{"compound": "bare TiO2 anatase (101) surface", "system": "surface Ti atom (bonded to 5 O, and to F of the adsorbate; 0.8 Å below the adsorbate-free surface's top heavy atom) beside intact adsorbed hexafluoroacetylacetone (enol), adsorbed at a surface density of 0.86 × 10¹⁴ per cm²", "method": "HSE06 ΔSCF on r²SCAN+rVV10 geometries", "remark": "its lab check passed, but had no case like this; at best metastable, as a reacted form is lower; less sure, as electrons probably drifted into a level that the hole pulls down; less sure for a transition metal in a compound", "titanium 2p3/2 core-electron binding energy shift (ΔCEBE) from the same level in the substrate [eV]": -0.23}
{"compound": "pristine TiN (100) facet", "system": "surface Ti atom (bonded to 5 N, and to Si of the adsorbate; 0.1 Å below the adsorbate-free surface's top heavy atom) beside reacted SiBr4 (split into Br3Si (on Ti) and Br (on Ti)), adsorbed at a surface density of 0.86 × 10¹⁴ per cm²", "method": "PBEsol ΔSCF on r²SCAN+rVV10 geometries", "remark": "its lab check passed, but had no case like this; other products may be lower", "titanium 2p3/2 core-electron binding energy shift (ΔCEBE) from the same level in the substrate [eV]": 0.00}